Simulation summary

With PBEsol, we obtain for the As_P defect (site 2 of 3) in InAl₄N₂P₃ [R3m] (16.7% As-doped) a calculated HOMO-LUMO gap of 0.000 eV.
Calculations on Ta substituting for In in zinc-blende InSb [F-43m] (1 in 16) with r2SCAN yield a calculated HOMO-LUMO gap of 0.023 eV.
Calculations on the Y_Ca defect in Ca₂SiS₄ (calcium thiosilicate) [Fddd] (substitution level 1/8) with HSE06 yield a calculated HOMO-LUMO gap of 0.000 eV.
Calculations on a vanadium dopant on a Si site in beta-moly disilicide [P6₂22] (substitution level 1/18) with TASK (remark: doubtful: the moment doesn't fit the electron count, so bands are partly filled on this k-mesh) yield a calculated HOMO-LUMO gap of 0.000 eV.